{"compound": "Ge2SSe", "system": "sheet", "method": "HSE03", "EA [eV]": 3.21}
{"compound": "monoclinic LiTlCr4O9", "space_group": "C2/m", "method": "PBE+U", "a-axis lattice constant [Å]": 17.45, "lattice parameter b [Å]": 3.875, "c [Å]": 11.99, "lattice angle β of the conventional cell [°]": 105.2}
{"compound": "MgZnO2", "space_group": "R3m", "method": "DFT-PBEsol", "shear modulus (VRH average) [GPa]": 42.76, "E_Hill [GPa]": 115.8, "elastic constant C11 [GPa]": 214.1, "elastic constant C12 [GPa]": 104.4, "elastic constant C13 [GPa]": 83.95}
{"compound": "monoclinic Mg3In2GeO8", "space_group": "Cm", "method": "mBJ", "theoretical direct band gap [eV]": 3.908}
{"compound": "monoclinic Co2PtNiSi4", "space_group": "Pm", "system": "on the lattice of Ir2PtNiSi4", "method": "DFT (r2SCAN)", "mean NN distance [Å]": 2.345, "average Co-site bond length (10 nearest neighbors) [Å]": 2.576}
{"compound": "trigonal ordered Si1.5Ge0.5C", "space_group": "P3m1", "system": "at 0.5 GPa", "method": "GFN1-xTB (tight binding)", "volume per atom [Å³ per atom]": 15.1}
{"compound": "Ni2In-type Mn2Sn", "space_group": "P63/mmc", "method": "DFT-PBE", "magnetic moment [μB per atom]": 2.00, "expt.": "saturation moment per atom 0.9 μB"}
{"compound": "trigonal ordered In0.5Ga0.25Al0.25Sb", "space_group": "P3m1", "method": "DFT-PBE", "lowest zone-center optical phonon frequency (negative if imaginary) [cm⁻¹]": 28.84}
{"compound": "tetragonal Fe6CoNi5", "space_group": "P4/mmm", "method": "DFT-PBEsol", "a-axis lattice constant [Å]": 3.504, "c [Å]": 10.53, "density [g cm⁻³]": 8.833, "mean NN distance [Å]": 2.475, "distance from iron to the closest atom in its first coordination shell [Å]": 2.471, "longest Fe–neighbour distance in the first coordination sphere [Å]": 2.485}
{"compound": "PtS2", "space_group": "Fd-3m", "system": "on the lattice of SnS2", "method": "DFT-PBEsol", "theoretical direct band gap [eV]": 1.107}
{"compound": "tetragonal Ca2Pb3Sn3", "space_group": "P-4m2", "system": "+1.5% biaxial strain in the (001) plane, other dimensions held", "method": "PET-OMAD-S (machine-learned potential)", "strain energy [meV per atom]": 3.675, "average in-plane stress (tensile positive) [GPa]": 1.374}
{"compound": "Ti5Nb", "space_group": "Pmmm", "system": "-1.2% biaxial strain in the (010) plane", "method": "PET-MAD-S 1.6 (machine-learned potential)", "remark": "doubtful: it relaxed to a cell whose proportions differ from the given one's by over 8%", "strain energy [meV per atom]": 1.899, "average in-plane stress (tensile positive) [GPa]": -1.347}